Simulation summary

r2SCAN + T-matrix and Boltzmann transport gives interstitial P in monoclinic HfO2 [P21/c] (charge +3, no free-carrier scattering, 1e20 defects/cm³, averaged over directions) (remark: this method missed its lab check on dopants that give free carriers; the defect's scattering is probably a little low; the host's anharmonic force constants fit less well than usual) a lattice thermal conductivity at 300 K (with only the defect's force-constant change, as if it had no mass) of 9.74 W/(m K).